SevenNet-l3i5 (machine-learned potential) predicts that the (010) surface of tantalum pentoxide [Cmmm, orthorhombic] (12.9 Å thin film) has a surface energy σ of 0.66 J/m².
GGA-PBE gives the (112̄0) surface of Ga₂AlP₂As [P3m1, trigonal] (3.9 Å thin film) a surface energy σ of 0.56 J/m².
PET-OMat-S (machine-learned potential) predicts that the (010) surface of TaNbP₂ (tantalum niobium phosphide) [Pc, monoclinic] (4.7 Å thin film) has a surface energy σ of 2.00 J/m².
SevenNet-0 (machine-learned potential) gives the (001) surface of NaTmO₂ (sodium thulium oxide) [I4₁/amd, tetragonal] (10.3 Å thin film) a surface energy σ of 0.76 J/m².
MACE-MPA-0 (machine-learned potential) gives the (001) surface of hafnium titanate [P2/c, monoclinic] (10.2 Å thin film) a surface energy σ of 1.06 J/m².
rSCAN predicts that the (001) surface of Ca-Bi compound CaBi₂ [Cmcm, orthorhombic] (6.8 Å thin film) (remark: doubtful: it includes the strain energy of another functional's geometry) has a surface energy σ of 0.60 J/m².
WC gives the (112̄0) surface of WSiC₂ [R3m, rhombohedral] (9.3 Å thin film) (remark: doubtful: it includes the strain energy of another functional's geometry) a surface energy σ of 2.15 J/m².
GGA-PBEsol predicts that the (100) surface of Ga5P4Sb [I-4m2] (7.9 Å film) has a surface energy σ of 0.74 J/m².